Computed values

Crystal & Space group & Functional & Result & experiment \\
\hline
K3BP2 & P21/c, No. 14 & r2SCAN+rVV10 & mass per unit volume 1.77 g/cc; cohesive energy of the solid 3.23 eV per atom & K3BP2 (monoclinic): density = 1.802 g/cm³ (single crystal, X-ray density) \\
calcium ruthenium hydride (Ca2RuH6) & Fm-3m, No. 225 & r2SCAN & mass per unit volume 3.35 g/cc; energy above the convex hull of competing phases -265 meV/atom; cohesive energy of the solid 3.43 eV per atom & density = 3.32 g/cm³ (fluorite-type metal lattice) \\